1. fluorinated ZnO(0001) (wurtzite, starting from 5.6 bridging F/nm², 3.7 O/nm² removed, 2 F added per removed O), removal of one surface atom as ZnF2(g), 1.08 nm² cell: rev-vdW-DF2//r2SCAN+rVV10 (remark: not checked against measurements; an upper bound; the polar slab has an unscreened field) removal energy (at the easiest site found, with any ligands taken from the surface) 3.09 eV